{"compound": "Fe5Pt(110) slab", "space_group": "No. 65", "system": "top layer Fe, then Fe and Pt", "method": "DFT (r2SCAN)", "vacuum work function [eV]": 3.99}
{"compound": "RuRh4Al5(100) slab", "space_group": "No. 123", "system": "top layer 4 Al (out of 5 Al), then RuRh4", "method": "DFT (r2SCAN)", "vacuum work function [eV]": 3.47}
{"compound": "Rh7Bi4S4(110) slab", "space_group": "No. 12", "system": "top layer 2 Rh, then Rh", "method": "DFT (r2SCAN)", "vacuum work function [eV]": 4.54}
{"compound": "NiIrF6(0001) slab", "space_group": "No. 163", "system": "top layer 3 F, then Ir", "method": "DFT (r2SCAN)", "vacuum work function [eV]": 8.23}
{"compound": "HfRh4Al3(0001) slab", "space_group": "No. 166", "system": "top layer Rh, then Al, Rh and Hf", "method": "DFT (r2SCAN)", "vacuum work function [eV]": 4.54}
{"compound": "ScTiN2(001) slab", "space_group": "No. 123", "system": "top layer TiN, then ScN", "method": "DFT (r2SCAN)", "vacuum work function [eV]": 2.91}
{"compound": "Mn4GaAl3", "space_group": "Pmmm", "system": "(010) surface, ending in Mn2GaAl over Mn2Al2", "method": "DFT (r2SCAN)", "vacuum work function [eV]": 4.50}
{"compound": "BaSrCuZn(0001) slab", "space_group": "No. 160", "system": "top layer Ba, then CuZn", "method": "r2SCAN+rVV10", "vacuum work function [eV]": 2.66}